Simulation summary

HSE06 run on trigonal NaK3P2O6F2 (P-3m1) finished: calculated largest eigenvalue gap in the neighborhood of the Fermi level = 6.512 eV, calculated E_gap (HOMO-LUMO) = 6.512 eV
SevenNet-l3i5 (machine-learned potential) run on tetragonal GaRh6V (P4/mmm), Ru-on-Rh substitution (next to 8 Rh and 4 V), 1 in 24 finished: substitution energy E_sub = 0.20 eV
PBEsol run on RbK2NbO4 (I-42m), (100) surface, 5.9 Å film finished: nearest-neighbor distance averaged over all atoms = 2.144 angstrom, separation of the film's two opposite outermost atomic planes = 4.746 angstrom, minimum atomic pair distance r_min = 1.850 angstrom
rev-vdW-DF2 run on orthorhombic HfSr2S4 (Pbam) finished: hole eff. mass (directional harmonic avg.) = 0.619 mₑ